First-principles data

With GAM, we obtain for Sc4GeTe3 (space group Pm-3m) a density of states within about 0.2 eV of the Fermi level of 0.507 states/eV per atom, a shear modulus (Hill average) of 27.74 GPa, a Young's modulus (Hill average) of 71.68 GPa, an elastic constant C11 of 133.6 GPa, an elastic constant C12 of 19.42 GPa and an elastic constant C44 of 16.32 GPa.

With DFT-HSE06, we obtain for SrAu2Ga2 (space group P4/nmm) a density of states within about 0.2 eV of the Fermi level of 0.374 states/eV per atom.